{"formula": "H-terminated Ge(001)-(2×1) except at the reaction site", "case": "reaction H2Se(g) → SeH* + H* (dissociative adsorption) at the two atoms of one dimer (bare Ge and bare Ge), surface cell area 2.56 nm²", "xc": "r2SCAN+rVV10", "Se-Ge distance at the transition state (a bond that the reaction forms) [Å]": 2.61, "H-Ge distance at the transition state (a bond that the reaction forms) [Å]": 2.17, "Se-H distance at the transition state (a bond that the reaction breaks) [Å]": 1.60, "lower bound on the transition state's imaginary frequency [cm-1]": 141}